First-principles data

orthorhombic AsMgNi$_{2}$ (No. 63), (010) surface plane, film 9.6 angstroms in thickness
functional: GGA-PBEsol
mean density of states in a window of roughly ±0.2 eV centred on E$_{F}$: 0.338 states/eV per atom

hexagonal In$_{2}$Mg$_{6}$Zn (No. 189), (10-10) surface plane, film 21.0 angstroms in thickness
functional: mBEEF
remark: doubtful
mean density of states in a window of roughly ±0.2 eV centred on E$_{F}$: 0.409 states/eV per atom

orthorhombic Cu$_{5}$GePt$_{2}$ (No. 55), (100) surface plane, film 13.1 angstroms in thickness
functional: HSEsol
mean density of states in a window of roughly ±0.2 eV centred on E$_{F}$: 0.256 states/eV per atom

AuGa, (10-10)-cut slab, thickness ≈ 10 Å
functional: HSEsol+SOC
mean density of states in a window of roughly ±0.2 eV centred on E$_{F}$: 0.357 states/eV per atom

tetragonal AlGaHf (No. 129)
functional: optB88-vdW
mean density of states in a window of roughly ±0.2 eV centred on E$_{F}$: 0.387 states/eV per atom

orthorhombic Al$_{2}$BaPdPt (No. 67), (110) surface plane, film 8.9 angstroms in thickness
functional: HISS
mean density of states in a window of roughly ±0.2 eV centred on E$_{F}$: 0.421 states/eV per atom

tetragonal InZnZr$_{2}$ (No. 139), (100) surface plane, film 10.8 angstroms in thickness
functional: r2SCAN+SOC
mean density of states in a window of roughly ±0.2 eV centred on E$_{F}$: 0.956 states/eV per atom

tetragonal BiScSe (No. 129), (110) surface plane, film 10.8 angstroms in thickness
functional: DFT-LDA
mean density of states in a window of roughly ±0.2 eV centred on E$_{F}$: 0.507 states/eV per atom